DFT results

formula, case, functional, remark, result
amorphous InGaZnO4 of low density (5.24 g/cm³), "In atom (bonded to 5 O at 2.04 to 2.38 Å), defect-free, quenched sample 8", HSE06 on r2SCAN geometries, "such values missed their lab check, which had only other elements; a learned potential made the glass", ¹¹⁵In NQCC (C_Q) -172 MHz
amorphous In-Ga oxide (In:Ga = 3:1), "In atom (bonded to 6 O; 2.21 Å from the defect) at an O vacancy (charge +2; the missing O was bonded to 4 In and 1 Ga; nearest metals Ga at 2.2 Å, In at 2.2 Å, In at 2.4 Å, In at 2.5 Å and In at 2.6 Å)", HSE06 on r2SCAN geometries, "such values missed their lab check, which had only other elements; a learned potential made the glass; includes a lasting rearrangement of the glass", ¹¹⁵In NQCC (C_Q) -240 MHz
amorphous In-Ga-Zn oxide (In:Ga:Zn = 2:1:1), "In atom (bonded to 5 O; to 6 O without the defect; 2.31 Å from the defect) at an O vacancy (charge 0; the missing O was bonded to 3 In; nearest metals In at 1.7 Å, In at 1.9 Å, In at 2.3 Å, In at 3.1 Å and Ga at 3.3 Å)", HSE06 on r2SCAN geometries, "such values missed their lab check, which had only other elements; a learned potential made the glass", ¹¹⁵In NQCC (C_Q) 188 MHz
amorphous InGaZnO_x (In/Ga/Zn molar ratio 4/1/1), "In atom (bonded to 6 O; 2.63 Å from the defect) at interstitial H (charge -1; as a hydroxyl; nearest metals Ga at 2.5 Å, In at 2.6 Å, In at 2.7 Å, Ga at 2.8 Å and In at 3.1 Å)", HSE06 on r2SCAN geometries, "such values missed their lab check, which had only other elements; a learned potential made the glass; metals trap two of the electrons, and in HSE06 such forms are almost never as stable as charge +1; includes a lasting rearrangement of the glass", ¹¹⁵In NQCC (C_Q) 143 MHz
amorphous InGaZnO_x (In/Ga/Zn molar ratio 2/3/1), "In atom (bonded to 6 O at 2.05 to 2.27 Å), defect-free, quenched sample 2", HSE06 on r2SCAN geometries, "such values missed their lab check, which had only other elements; a learned potential made the glass", ¹¹⁵In NQCC (C_Q) 230 MHz
amorphous InGaZnO_x (In/Ga/Zn molar ratio 10/1/1), "In atom (bonded to 5 O at 2.06 to 2.21 Å) (the highest in coupling of 3 such), defect-free, quenched sample 1", DFT (r2SCAN), "such values missed their lab check, which had only other elements; a learned potential made the glass; the sign means little, as η is near 1", ¹¹⁵In NQCC (C_Q) 258 MHz; η (EFG) 0.97
amorphous In-Ga-Zn oxide (In:Ga:Zn = 5:1:3), "In atom (bonded to 6 O at 2.07 to 2.32 Å), defect-free, quenched sample 1", DFT (r2SCAN), "such values missed their lab check, which had only other elements; a learned potential made the glass; the sign means little, as η is near 1", ¹¹⁵In NQCC (C_Q) -222 MHz; η (EFG) 0.97
glassy In2O3, "In atom (bonded to 6 O; to 5 O without the defect; 3.86 Å from the defect) at interstitial H (charge -1; as a hydroxyl; nearest metals In at 2.4 Å, In at 2.5 Å, In at 2.6 Å, In at 2.8 Å and In at 3.1 Å)", DFT (r2SCAN), "such values missed their lab check, which had only other elements; a learned potential made the glass; the structure isn't a minimum in HSE06; metals trap two of the electrons, and in HSE06 such forms are almost never as stable as charge +1; includes a lasting rearrangement of the glass; the sign means little, as η is near 1", ¹¹⁵In NQCC (C_Q) 174 MHz; η (EFG) 0.96
amorphous In-Ga-Zn oxide (In:Ga:Zn = 2:1:2), "In atom (with a share of the trapped electrons; neighbours O at 2.08, 2.35, 2.35 and 2.48 Å; nearest metal In at 2.87 Å; 2.06 Å from the defect) at an O vacancy holding one H (charge -1; as H on metal; the missing O was bonded to 3 In; nearest metals In at 2.1 Å, In at 2.1 Å, In at 2.2 Å, Ga at 3.3 Å and In at 3.3 Å)", DFT (r2SCAN), "such values missed their lab check, which had only other elements; a learned potential made the glass; metals trap two of the electrons, and in HSE06 such forms are almost never as stable as charge +1", ¹¹⁵In NQCC (C_Q) -395 MHz; η (EFG) 0.30
amorphous In-Ga oxide (In:Ga = 1:1), "In atom (bonded to 6 O at 2.10 to 2.32 Å), defect-free, quenched sample 2", HSE06 on r2SCAN geometries, "such values missed their lab check, which had only other elements; a learned potential made the glass", ¹¹⁵In NQCC (C_Q) 185 MHz
"indium zinc oxide (amorphous, 5 In per 1 Zn)", "In atom (bonded to 5 O; 3.91 Å from the defect) at interstitial H (charge +1; as a hydroxyl; nearest metals Zn at 2.2 Å, In at 2.5 Å, In at 2.5 Å, Zn at 2.7 Å and In at 2.8 Å)", LAK on r2SCAN geometries, "such values missed their lab check, which had only other elements; a learned potential made the glass", ¹¹⁵In NQCC (C_Q) -184 MHz
amorphous In-Ga-Zn oxide (In:Ga:Zn = 2:2:1), "In atom (bonded to 6 O at 2.09 to 2.33 Å), defect-free, quenched sample 3", r2SCAN with semicore states, "such values missed their lab check, which had only other elements; a learned potential made the glass", ¹¹⁵In NQCC (C_Q) -157 MHz
amorphous In-Zn oxide (In:Zn = 1:3), "In atom (bonded to 5 O; 2.57 Å from the defect) at interstitial H (charge -1; as a hydroxyl; nearest metals Zn at 2.4 Å, Zn at 2.4 Å, In at 2.5 Å, In at 2.6 Å and Zn at 3.4 Å)", DFT (r2SCAN), "such values missed their lab check, which had only other elements; a learned potential made the glass; it may ionize in a larger cell; metals trap two of the electrons, and in HSE06 such forms are almost never as stable as charge +1", ¹¹⁵In NQCC (C_Q) 275 MHz; η (EFG) 0.29
"indium zinc oxide (amorphous, 2 In per 1 Zn)", "In atom (bonded to 5 O and 1 H; to 5 O without the defect; 2.08 Å from the defect) at an O vacancy holding one H (charge +1; as H on metal; the missing O was bonded to 3 In and 1 Zn; nearest metals Zn at 1.8 Å, In at 2.1 Å, In at 2.3 Å, In at 2.6 Å and In at 3.4 Å)", HSE06 on r2SCAN geometries, "such values missed their lab check, which had only other elements; a learned potential made the glass", ¹¹⁵In NQCC (C_Q) 207 MHz
"indium zinc oxide (amorphous, 1 In per 1 Zn)", "In atom (bonded to 5 O; 3.94 Å from the defect) at an O vacancy holding two H (charge +2; as one H on metal and a hydroxyl; the missing O was bonded to 4 In; nearest metals In at 2.0 Å, In at 2.1 Å, In at 2.4 Å, In at 2.6 Å and In at 3.5 Å)", HSE06 on r2SCAN geometries, "such values missed their lab check, which had only other elements; a learned potential made the glass", ¹¹⁵In NQCC (C_Q) -411 MHz
amorphous In-Ga-Zn oxide (In:Ga:Zn = 1:1:4), "In atom (bonded to 5 O at 2.06 to 2.29 Å), defect-free, quenched sample 1", LAK on r2SCAN geometries, "such values missed their lab check, which had only other elements; a learned potential made the glass", ¹¹⁵In NQCC (C_Q) -206 MHz
amorphous In-Ga-Zn oxide (In:Ga:Zn = 3:1:2), "In atom (bonded to 4 O at 2.00 to 2.10 Å), defect-free, quenched sample 5", DFT (r2SCAN), "such values missed their lab check, which had only other elements; a learned potential made the glass", ¹¹⁵In NQCC (C_Q) 239 MHz; η (EFG) 0.17
amorphous InGaZnO_x (In/Ga/Zn molar ratio 4/2/3), "In atom (bonded to 6 O; to 5 O without the defect; 3.93 Å from the defect) at interstitial H (charge -1; as H on metal; nearest metals In at 1.9 Å, In at 1.9 Å, Zn at 3.5 Å, Zn at 3.5 Å and In at 3.6 Å)", HSE06 on r2SCAN geometries, "such values missed their lab check, which had only other elements; a learned potential made the glass; usually not the lowest form at this charge; includes a lasting rearrangement of the glass; the sign means little, as η is near 1", ¹¹⁵In NQCC (C_Q) -102 MHz
amorphous InGaZnO_x (In/Ga/Zn molar ratio 3/1/1), "In atom (bonded to 5 O; 3.49 Å from the defect) at an O vacancy holding one H (charge -1; as H on metal; the missing O was bonded to 2 In and 1 Zn; nearest metals Ga at 1.1 Å, Zn at 1.8 Å, Zn at 2.0 Å, In at 3.3 Å and Zn at 3.4 Å)", DFT (r2SCAN), "such values missed their lab check, which had only other elements; a learned potential made the glass; it may ionize in a larger cell; metals trap two of the electrons, and in HSE06 such forms are almost never as stable as charge +1", ¹¹⁵In NQCC (C_Q) 142 MHz; η (EFG) 0.36
"indium zinc oxide (amorphous, 1 In per 2 Zn)", "In atom (with a share of the trapped electrons; neighbours O at 2.10, 2.30 and 2.33 Å; nearest metal Zn at 2.58 Å; 3.13 Å from the defect) at interstitial H (charge -1; as a hydroxyl; nearest metals Zn at 2.3 Å, Zn at 2.4 Å, Zn at 2.5 Å, In at 2.8 Å and Zn at 3.0 Å)", LAK on r2SCAN geometries, "such values missed their lab check, which had only other elements; a learned potential made the glass; metals trap two of the electrons, and in HSE06 such forms are almost never as stable as charge +1", ¹¹⁵In NQCC (C_Q) -508 MHz; η (EFG) 0.35
"indium gallium oxide (amorphous, 1 In per 5 Ga)", "In atom (bonded to 6 O; 3.91 Å from the defect) at an O vacancy (charge 0; the missing O was bonded to 3 Ga; nearest metals Ga at 1.5 Å, Ga at 1.6 Å, Ga at 2.2 Å, Ga at 3.5 Å and Ga at 3.9 Å)", LAK on r2SCAN geometries, "such values missed their lab check, which had only other elements; a learned potential made the glass", ¹¹⁵In NQCC (C_Q) 130 MHz
amorphous In-Ga-Zn oxide (In:Ga:Zn = 1:3:6), "In atom (bonded to 5 O; 3.87 Å from the defect) at an O vacancy (charge 0; the missing O was bonded to 1 Ga and 3 Zn; nearest metals Zn at 1.5 Å, Ga at 1.5 Å, Zn at 2.0 Å, Zn at 2.3 Å and Zn at 3.4 Å)", DFT (r2SCAN), "such values missed their lab check, which had only other elements; a learned potential made the glass", ¹¹⁵In NQCC (C_Q) 173 MHz; η (EFG) 0.84